Calculated properties

## the reaction Ru(C2H5)Cp(CO)2* → RuCp(CO)2* + C2H5* on Ru(10-15) precovered with 4.1 C2H5 per nm², 1.69 nm² cell
r2SCAN+rVV10//rev-vdW-DF2 results
remark: the same calculation in rev-vdW-DF2 missed its lab check on clean surfaces' barriers; any barrier to entering the layer is left out
transition-state energy relative to the gas-phase reactant: -1.79 eV